DFT results

| formula | space group | case | functional | remark | result |
|---|---|---|---|---|---|
| In2Al5AsP6 | Cm | - | PBEsol | - | hole conductivity effective mass (directional harmonic mean) 0.431 mₑ |
| HfSSe | P21/m | two-dimensional crystal, 2L | r2SCAN+D3(BJ) | - | hole conductivity effective mass (directional harmonic mean) 0.227 mₑ |
| Ga2SeS | C2/m | two-dimensional crystal, 1-layer slab | r2SCAN+rVV10 | - | hole conductivity effective mass (directional harmonic mean) 3.145 mₑ |
| KRbSn2O3 | R-3m | - | PBE | - | hole conductivity effective mass (directional harmonic mean) 0.247 mₑ; arithmetic mean of the Voigt and Reuss shear moduli 19.17 GPa; VRH Young's modulus 45.33 GPa; C11 72.53 GPa; C12 20.25 GPa; C13 4.16 GPa |
| Pb4S2SeTe | C2/m | - | revTPSS | doubtful | hole conductivity effective mass (directional harmonic mean) 0.134 mₑ |
| HfZr2TiS4O4 | C2 | - | PBEsol | - | hole conductivity effective mass (directional harmonic mean) 0.328 mₑ |
| Ga4Se3S | Cm | sheet, 4 layers | LDA | - | hole conductivity effective mass (directional harmonic mean) 3.002 mₑ |
| InAl4GaN6 | Cm | - | PBEsol | doubtful | hole conductivity effective mass (directional harmonic mean) 0.859 mₑ |